| crystal | symmetry | system | theory | calculated energy gap [eV] | observed |
|---|---|---|---|---|---|
| Hf₂AuNi | Amm2 | - | HSE12s | 0.00 | - |
| gamma-TeO₂ | - | - | r2SCAN+rVV10 | 3.48 | TeO2 (amorphous): optical gap 3.79 eV (UV optical absorption) |
| Mg2AuAg | P4/mmm | - | HSE06 hybrid DFT | 0.00 | - |
| TiNbC2 | Pmm2 | on the lattice of WNbC2 | DFT-LDA | 0.00 | - |